- bare (110) face of tungsten, MoO2Br2 adsorbed on a full inhibitor layer of bis(dimethylamino)dimethylsilane (bound by SiMe2(NMe2)2 → SiC4H12N* + C2H6N*; 1.3 per nm²), 1.48 nm² slab cell, gas phase at 10 Pa: transition-state theory on r2SCAN+rVV10 (remark: not checked against measurements; with estimated vibrations) log10 of the equilibrium fractional coverage by the intact molecule at 400 °C, ignoring reactions -4.5
- bare (111) face of copper, (1-ethyl-1,4-cyclohexadiene)(ethylbenzene)ruthenium adsorbed on a full inhibitor layer of butanethiol (bound by BuSH → C4H9S* + ½ H2; 6.1 per nm²), 1.48 nm² slab cell, gas phase at 10 Pa: transition-state theory on optB88-vdW//r2SCAN+rVV10 (remark: not checked against measurements; with estimated vibrations) log10 of the equilibrium fractional coverage by the intact molecule at 250 °C, ignoring reactions -7.8
- hydroxylated wurtzite ZnO(0001), with 5.6 bridging OH per nm², Mo(CO)6 adsorbed, 1.08 nm² cell, gas at 10 Pa: transition-state theory on HSE06-D3(BJ)//r2SCAN+rVV10 (remark: not checked against measurements; the polar slab has an unscreened field) log10 of the equilibrium fractional coverage by the intact molecule at 250 °C, ignoring reactions -7.8
- amorphous HfO2 with 6.7 OH/nm², tetrakis(ethylmethylamido)hafnium adsorbed, 1.19 nm² slab cell, gas phase at 10 Pa: transition-state theory on r2SCAN+rVV10 (remark: not checked against measurements; crowded by its periodic images; includes a rearrangement of the surface; one patch of a glass that a learned potential made) log10 of the equilibrium fractional coverage by the intact molecule at 250 °C, ignoring reactions -0.1
- amorphous SiO2 with 4.1 OH/nm², dicarbonyl(methylcyclopentadienyl)(nitrosyl)molybdenum adsorbed on a full inhibitor layer of bis(dimethylamino)dimethylsilane (bound by SiMe2(NMe2)2 + H* → SiC4H12N* + C2H7N; 2.1 per nm²), less one molecule per cell,, 1.45 nm² slab cell, gas phase at 10 Pa: transition-state theory on r2SCAN+rVV10 (remark: not checked against measurements; one patch of a glass that a learned potential made; the reference layer relaxed to a lower form; the slab has a lower form; with estimated vibrations) log10 of the equilibrium fractional coverage by the intact molecule at 250 °C, ignoring reactions -7.4
- amorphous Ta2O5 with adsorbed O-Ru(EtCp)* (OH density 4.7 per nm²) from the reaction of Ru(EtCp)(NC4H4) with O-H* that releases pyrrole (C4H4NH), H2 adsorbed, 1.27 nm² slab cell, gas phase at 10 Pa: transition-state theory on rev-vdW-DF2//r2SCAN+rVV10 (remark: not checked against measurements; one patch of a glass that a learned potential made; the slab has a lower form) log10 of the equilibrium fractional coverage by the intact molecule at 250 °C, ignoring reactions -8.2
- bare (10-10) face of ruthenium, HfCl4 adsorbed on a full inhibitor layer of aniline (bound by aniline → C6H6N* + ½ H2; 3.3 per nm²), less one molecule per cell,, 0.92 nm² slab cell, gas phase at 10 Pa: transition-state theory on optB88-vdW//r2SCAN+rVV10 (remark: not checked against measurements; its electronic state is in doubt; r2SCAN+rVV10's magnetism here may be an artefact; with estimated vibrations) log10 of the equilibrium fractional coverage by the intact molecule at 250 °C, ignoring reactions 0.0
- amorphous Al2O3 with 7.2 OH/nm², MoO2Cl2 adsorbed on a full inhibitor layer of trimethoxy(phenyl)silane (bound by SiPh(OMe)3 + H* → SiC8H11O2* + CH4O; 1.8 per nm²), 1.11 nm² slab cell, gas phase at 10 Pa: transition-state theory on rev-vdW-DF2//r2SCAN+rVV10 (remark: not checked against measurements; one patch of a glass that a learned potential made; the slab has a lower form; with estimated vibrations) log10 of the equilibrium fractional coverage by the intact molecule at 400 °C, ignoring reactions -10.7
- bare TiN(100), MoO2Cl2 adsorbed on a full inhibitor layer of iodoethane (bound by EtI → C2H5* + I*; 1.7 per nm²), 1.78 nm² cell, gas at 10 Pa: transition-state theory on optB88-vdW//r2SCAN+rVV10 (remark: not checked against measurements; with estimated vibrations) log10 of the equilibrium fractional coverage by the intact molecule at 400 °C, ignoring reactions 0.0
- wurtzite CoO(0001) with 5.7 bridging OH per nm² (a model of cobalt's native oxide), Mo(C6H6)2 adsorbed, 1.40 nm² cell, gas at 10 Pa: transition-state theory on optB88-vdW//r2SCAN+rVV10 (remark: not checked against measurements; a structure isn't fully relaxed; this method nearly closes the oxide's gap) log10 of the equilibrium fractional coverage by the intact molecule at 250 °C, ignoring reactions -5.0
- Mo(110) + (2×1)-O(3-fold hollow) at θ = 1/2, MoCl5 adsorbed on a full inhibitor layer of aniline (bound by aniline → C6H6N* + ½ H2; 3.9 per nm²), less one molecule per cell,, 1.82 nm² slab cell, gas phase at 10 Pa: transition-state theory on rev-vdW-DF2//r2SCAN+rVV10 (remark: not checked against measurements; the adsorbed precursor is ionized, so this holds only at about one per cell; with estimated vibrations) log10 of the equilibrium fractional coverage by the intact molecule at 400 °C, ignoring reactions -6.1
- Si(100)-2×1 fully covered by H–Si–Si–NH2 dimers with the same orientation along the row, RuO4 adsorbed, 1.18 nm² slab cell, gas phase at 10 Pa: transition-state theory on HSE06-D3(BJ)//r2SCAN+rVV10 (remark: not checked against measurements; a lower, reacted state exists; an electron probably moves on adsorption; its electronic state is in doubt) log10 of the equilibrium fractional coverage by the intact molecule at 250 °C, ignoring reactions -5.3
- amorphous Si3N4 with 4.3 F and 4.3 NH per nm², tricarbonyl(2,3-dimethylbutadiene)ruthenium adsorbed, 1.16 nm² cell, gas at 10 Pa: transition-state theory on HSE06-D3(BJ)//r2SCAN+rVV10 (remark: not checked against measurements; one patch of a glass that a learned potential made; the slab has a lower form) log10 of the equilibrium fractional coverage by the intact molecule at 250 °C, ignoring reactions -6.1
- amorphous WO3 with 4.1 OH per nm² (a model of tungsten's native oxide), carrying the product of O-H* + Ru(cymene)(chd) → O-Ru(chd)(cymene·H)*, H2 adsorbed, 1.46 nm² slab cell, gas phase at 10 Pa: transition-state theory on r2SCAN+rVV10 (remark: not checked against measurements; one patch of a glass that a learned potential made) log10 of the equilibrium fractional coverage by the intact molecule at 250 °C, ignoring reactions -7.2
- Mo native oxide, modeled as a-MoO3 with 4.1 OH/nm², H2 adsorbed on a full inhibitor layer of acetic acid (bound by AcOH + OH* → C2H3O2* + H2O; 4.1 per nm²), 1.46 nm² slab cell, gas phase at 10 Pa: transition-state theory on HSE06-D3(BJ)//r2SCAN+rVV10 (remark: r2SCAN+rVV10 missed its lab check on layers' densities and losses; one patch of a glass that a learned potential made; the reference surface relaxed to a lower form) log10 of the equilibrium fractional coverage by the intact molecule at 250 °C, ignoring reactions -7.6
- amorphous Si2N2O with surface coverages of 1.7 nm⁻² for NH2, 3.4 nm⁻² for OH and 3.4 nm⁻² for NH, bis(ethylcyclopentadienyl)ruthenium adsorbed on a full inhibitor layer of (dimethylamino)trimethylsilane (bound by SiMe3(NMe2) + H* → SiC3H9* + C2H7N; 2.5 per nm²), less one molecule per cell,, 1.18 nm² slab cell, gas phase at 10 Pa: transition-state theory on optB88-vdW//r2SCAN+rVV10 (remark: not checked against measurements; one patch of a glass that a learned potential made; the slab has a lower form; with estimated vibrations) log10 of the equilibrium fractional coverage by the intact molecule at 250 °C, ignoring reactions -5.8
- bare Ge(100) in the p(2×2) buckled-dimer reconstruction, (tert-butyl)phosphine adsorbed, 1.28 nm² slab cell, gas phase at 10 Pa: transition-state theory on rev-vdW-DF2//r2SCAN+rVV10 (remark: this method missed its lab check on desorption) log10 of the equilibrium fractional coverage by the intact molecule at 250 °C, ignoring reactions -1.8
- bare (0001) face of cobalt, MoCl5 adsorbed on a full inhibitor layer of butanal (bound by butanal → C4H7O* + ½ H2; 6.1 per nm²), 1.47 nm² slab cell, gas phase at 10 Pa: transition-state theory on rev-vdW-DF2//r2SCAN+rVV10 (remark: not checked against measurements; the adsorbed precursor is ionized, so this holds only at about one per cell; with estimated vibrations) log10 of the equilibrium fractional coverage by the intact molecule at 400 °C, ignoring reactions -7.4